DFT results

- HfSiO₄ (P2₁), substitutional boron impurity at the silicon site (site 1 of 2), 1 of 4 replaced: PBEsol substitution energy 4.3 eV
- TaNb₂C₃ (Immm), substitutional lead impurity at the tantalum site, +2% (001) biaxial strain ({110} of the parent cubic lattice), 1 out of 5 replaced: LDA substitution energy 7.4 eV
- L12 Pt₃Pb, substitutional cadmium impurity at the lead site, 1 of 8 replaced: PET-OMAD-S (machine-learned potential) substitution energy -0.5 eV
- LiCaSb (P4/nmm), substitutional tin impurity at the antimony site, +1% biaxial strain in the (001) plane (indexed on the ordered cell), 1 in 8: PBEsol substitution energy 1.3 eV
- chalcopyrite CdGeP₂, substitutional gold impurity at the cadmium site, 1 of 8 replaced: PBEsol substitution energy 0.7 eV
- Cu₃NbSe₄ (P4̄2m), substitutional antimony impurity at the niobium site, -3% biaxial strain in the (001) plane (indexed on the ordered cell), 1 in 4: PBEsol substitution energy 4.3 eV
- Li₂AuGa (F4̄3m), substitutional silicon impurity at the gallium site, 1 of 8 replaced: r2SCAN substitution energy 0.2 eV
- rocksalt TiN, substitutional hafnium impurity at the titanium site, 1 of 16 replaced: MACE-MPA-0 (machine-learned potential) substitution energy 0.1 eV
- Ga₄Al₂As₅Sb (Pm), substitutional germanium impurity at the antimony site, 1 of 4 replaced: PBEsol+D3(BJ) (remark: doubtful: it includes the strain energy of another functional's geometry) substitution energy 0.6 eV
- Pb2SnBr2I4 (P3m1), Te substituting for Br (next to 3 Pb), 1 in 8: PET-OMat-S+D3(BJ) (machine-learned potential) substitution energy 2.3 eV
- olivine-type Mg₂SnS₄, substitutional sodium impurity at the magnesium site (site 1 of 2), 1 of 8 replaced: PBE substitution energy 2.2 eV
- TaNbN (P3m1), substitutional selenium impurity at the nitrogen site, 1 of 9 replaced: PET-OMAD-S (machine-learned potential) substitution energy 4.6 eV